Simulation summary

| Compound | Case | Method | Remark | Result |
|---|---|---|---|---|
| gaseous NbBr4 | name: niobium tetrabromide | binary-encounter-Bethe (BEB) theory on G0W0 levels//ωB97X-D3(BJ) | not checked against measurements | total EI cross section (50 eV) 21.4 Å²; total EI cross section (70 eV) 21.6 Å²; total EI cross section (100 eV) 20.2 Å²; total EI cross section (200 eV) 15.2 Å²; total EI cross section (500 eV) 8.55 Å²; total EI cross section (1000 eV) 5.09 Å² |
| reaction RuOF4* + H* → RuOF3* + HF* on Ru(0001) precovered with 11.8 H per nm² | in-plane cell area 1.02 nm² | optB88-vdW//rev-vdW-DF2 | the same calculation in rev-vdW-DF2 missed its lab check on clean surfaces' barriers; the barrier may be too low, as DFT didn't follow the whole path; DFT didn't follow the whole path | E_TS − E_IS, with the reactants adsorbed separately as the initial state 0.90 eV |
| amorphous indium gallium zinc oxide with an atomic ratio of In:Ga:Zn = 3:2:1 | O atom (bonded to 2 In, 1 Ga and 1 Zn at 1.83 to 2.23 Å), quenched sample no. 7, free of defects | r²SCAN | such values missed their lab check; a learned potential made the glass; the sign means little, as η is near 1 | oxygen-17 quadrupolar coupling C_Q 2.23 MHz; electric field gradient asymmetry parameter 0.98 |
| bare Ag(111) | ordered monolayer of the carboxylic acid C7H6O2 (R-COOH → RCOO* + ½ H2, R = phenyl), 4.63 molecules per nm², 2 per cell | rev-vdW-DF2 | this kind of calculation missed its lab check; such tilts were far too large | avg. tail tilt vs. surface normal 12 degrees |